Calculated properties

PBEsol predicts that the band of the C-C stretch of CH3 bonded to C (mixed with the symmetric N-C stretch of CH bonded to two C and N; the 3rd highest in wavenumber of 3 such; one mode per cell) at the reacting site after the step SiH3(NiPr2) → SiH3* + NiPr2* on uncovered (110) face of molybdenum (in-plane cell area of 1.1 nm²) (remark: not checked against measurements; the product may have lower forms) has an infrared intensity (per cell, field normal to the surface) of 2.5 km/mol. DLPNO-CCSD(T)/CBS//B3LYP-D4 plus ωB97M-V/SMD solvation gives HF2⁻-induced splitting of GeH2F-SiH3 (SiGe model cluster) at its Ge–Si bond under aqueous conditions (associative pathway, 3 additional explicit waters, etchant concentration 1 mol/L) (remark: this method missed its lab check; no saddle was found, so a constrained structure stands in for it) a Gibbs energy of the first transition state relative to the separated reactants (Ge-F forms and H transfer, 25 °C) of 34.1 kJ/mol and a Gibbs energy of the second transition state relative to the separated reactants (Ge-Si breaks, 25 °C) of 161.9 kJ/mol. r²SCAN on r²SCAN+rVV10 geometries predicts that one CH4 molecule in hydrogenated amorphous SiCN with 21 atomic percent hydrogen (simulated as Si46N32C26H28) (at one cell's bottleneck, in a ring of 9 Si, 4 C and 5 N atoms, centred 1.18 Å from the nearest atom of the undisturbed glass, closest contact H to H 1.65 Å) (remark: not checked against measurements; the glass is a bond-switching model; for the intact gas, which may also react with the glass) has a barrier to permeation (highest point of the easiest path through the glass, relative to the free gas) of 3.21 eV and a barrier to diffusion (highest point of the easiest path through the glass, relative to the lowest site) of 2.67 eV. rev-vdW-DF2 predicts that NH2NH adsorbed on (211)-oriented rhodium after prior adsorption of 1.7 C₅H₅ groups per nm² (in-plane cell area 1.78 nm²) (remark: the search may have missed a lower arrangement of the layer) has a shortest bond from adsorbate N to surface Rh of 2.04 Å, a N-H bond length within the adsorbate of 1.03 Å and a N-N bond length within the adsorbate of 1.43 Å.